Calculations on a (11-20)-oriented surface of RhTaBaO6 [P312] (film thickness 7.9 Å) with r²SCAN yield a specific surface energy of 0.68 J m⁻².
Calculations on a (100)-oriented surface of CuIrMg3 [Cmcm] (film thickness 8.9 Å) with r²SCAN yield a specific surface energy of 1.16 J m⁻².
Calculations on a (010)-oriented surface of AlGa2PAs2 [Imm2] (film thickness 4.0 Å) with GGA-PBEsol yield a specific surface energy of 0.65 J m⁻².
Calculations on a (100)-oriented surface of CoIrTiGe [I-4m2] (film thickness 5.8 Å) with SevenNet-l3i5 (machine-learned potential) yield a specific surface energy of 1.61 J m⁻².
Calculations on the (110) surface of TiTa2 [I4/mmm] (11.6 Å film) with r2SCAN+SOC yield a specific surface energy of 2.33 J m⁻².
With r²SCAN, we obtain for a (100)-oriented surface of Ni2HfSi2 [I4/mmm] (film thickness 7.4 Å) a specific surface energy of 2.45 J m⁻².
With r2SCAN+SOC, we obtain for a (100)-oriented surface of Nb2ZrN [P4/nmm] (film thickness 8.2 Å) a specific surface energy of 2.42 J m⁻².
With HSE, we obtain for a (010)-oriented surface of La2LiSbO6 [P2_1/c] (film thickness 11.5 Å) a specific surface energy of 1.14 J m⁻².
With GGA-PBEsol, we obtain for a (101)-oriented surface of Fe2CaSi2 [I4/mmm] (film thickness 7.2 Å) a specific surface energy of 1.95 J m⁻².
With GGA-PBEsol, we obtain for a (001)-oriented surface of CoCr [Pmma] (film thickness 4.3 Å) a specific surface energy of 3.33 J m⁻².
Calculations on the (11-20) surface of NaGeP [P63mc] (5.4 Å film) with r²SCAN yield a specific surface energy of 0.53 J m⁻².
Calculations on a (0001)-oriented surface of Au3Pd3Sc [R-3] (film thickness 9.3 Å) with r2SCAN+SOC (remark: doubtful: it includes the strain energy of another functional's geometry) yield a specific surface energy of 1.17 J m⁻².
With HSEsol, we obtain for a (010)-oriented surface of ordered Cd0.75Hg0.25S0.75Se0.25 [Cm] (film thickness 6.3 Å) (remark: doubtful: it includes the strain energy of another functional's geometry) a specific surface energy of 0.37 J m⁻².
Calculations on a (10-11)-oriented surface of PtV4 [R-3m] (film thickness 10.5 Å) with GGA-PBEsol yield a specific surface energy of 3.07 J m⁻².
With AM05, we obtain for a (100)-oriented surface of Cu2PtCo [I4/mmm] (film thickness 5.5 Å) (remark: doubtful: it includes the strain energy of another functional's geometry) a specific surface energy of 2.36 J m⁻².
Calculations on the (100) surface of Cu2HfS3 [P21/m] (18.1 Å film) with HSE12s+SOC (remark: doubtful: it includes the strain energy of another functional's geometry) yield a specific surface energy of 0.27 J m⁻².
Calculations on the (101) surface of VRh [P4/mmm] (6.5 Å film) with r²SCAN yield a specific surface energy of 2.54 J m⁻².
With r²SCAN, we obtain for a (101)-oriented surface of AgNi2La2 [P4/mbm] (film thickness 6.8 Å) a specific surface energy of 1.08 J m⁻².
Calculations on a (11-20)-oriented surface of In3Te [R-3m] (film thickness 4.1 Å) with HSE03+SOC (remark: doubtful: it includes the strain energy of another functional's geometry) yield a specific surface energy of 0.30 J m⁻².
Calculations on a (001)-oriented surface of In2PtCa8 [C2/m] (film thickness 20.2 Å) with SevenNet-0 (machine-learned potential) yield a specific surface energy of 0.40 J m⁻².
Calculations on a (010)-oriented surface of WNb [Cmmm] (film thickness 11.3 Å) with SevenNet-0 (machine-learned potential) yield a specific surface energy of 2.69 J m⁻².
Calculations on a (11-20)-oriented surface of Zn3BeSe4 [R3m] (film thickness 5.8 Å) with HSE yield a specific surface energy of 0.38 J m⁻².
Calculations on a (010)-oriented surface of Al2InP2As [Cm] (film thickness 8.0 Å) with GGA-PBEsol yield a specific surface energy of 0.81 J m⁻².
With r²SCAN, we obtain for a (110)-oriented surface of Hf3MgN [Cmcm] (film thickness 6.3 Å) a specific surface energy of 2.17 J m⁻².